With r2SCAN meta-GGA, we obtain for Nb3 Ni2 Ta1 (Fmm2) a width of hyperbolic range of 0.00 eV and a mean interband ε2 from 800 to 2500 nm of 59.
Calculations on Bi1 N1 Pr2 (P4/nmm) with r²SCAN+rVV10 yield a resistivity times mean free path along worst axis of 113 ×10⁻¹⁶ Ω m².
Calculations on Gd1 O3 V1 (Pnma) with HSE06 hybrid DFT yield a sizes of the largest moments within atomic spheres (Gd) of 6.86 μB and a sizes of the largest moments within atomic spheres (V) of 1.52 μB.
With r2SCAN meta-GGA, we obtain for In1 Zn13 (Fm-3c) an interband ε2 (0.5 eV) of 62, an interband ε2 (0.75 eV) of 57, an interband ε2 (1 eV) of 86, an interband ε2 (1.25 eV) of 89, an interband ε2 (1.5 eV) of 104 and an interband ε2 (2 eV) of 44.
With r2SCAN meta-GGA, we obtain for Al3 Cr4 (I4/mmm) a nearest neighbours (Cr–Cr) of 2.52 Å and a nearest neighbours (Cr–Al) of 2.60 Å.
Calculations on Ni5 Pt3 (P4/mmm) with r2SCAN meta-GGA yield an electrons per atom (filled shells, Ni 3d) of 8.8, a band centre from the Fermi level (filled shells, Ni 3d) of -2.09 eV, an electrons per atom (filled shells, Pt 5d) of 9.0 and a band centre from the Fermi level (filled shells, Pt 5d) of -3.73 eV.
Calculations on Ag1 Cs2 F6 Rb1 (Fm-3m) with r2SCAN meta-GGA yield a nearest neighbours (Ag–F) of 2.07 Å, a nearest neighbours (Rb–F) of 2.63 Å and a nearest neighbours (Cs–F) of 3.34 Å.
Calculations on N3 Sc4 Sn3 Zr2 (C2/c) with r2SCAN meta-GGA yield a states at the Fermi level of 0.32 per eV per atom.